Simulation summary

r²SCAN+rVV10 gives the (10-10) surface of CoNi2Al3 in P-3m1 (14.0 Å film) (remark: doubtful: it includes the strain energy of another functional's geometry) a specific surface energy of 2.46 J/m².
PBEsol gives the B27 FeB(010) surface (4.4 Å thick layer) a magnetic moment per atom of 0.73 Bohr magnetons per atom.
PBE gives the ZrSiO4(100) surface in I-4m2 (7.4 Å thick layer) a specific surface energy of 0.61 J/m².
GLLB-SC gives the (110) surface of 3C-SiC in F-43m (4.6 Å film, hydrogen-capped) a calculated minimum direct band gap of 4.682 eV. As measured, bulk SiC (3C, F-43m) has a smallest direct gap of 5.8 eV (X5v-X1c critical point transition, assigned with band calculation, reflectivity).